First-principles data

We ran DFT-r2SCAN on the Zr-Nb-Sn compound ZrNb2Sn in Cmcm and found that its Drude plasma energy ħΩ_p is 4.08 eV, its square root of the mean-square Fermi velocity is 4.02 ×10⁵ m/s, its ρ·λ is 13.2 ×10⁻¹⁶ Ω m², its minimum unscreened plasma frequency is 2.50 eV, its ħω_p (max) is 4.98 eV and its figure of merit ρλ along the optimal transport axis is 9.10 ×10⁻¹⁶ Ω m².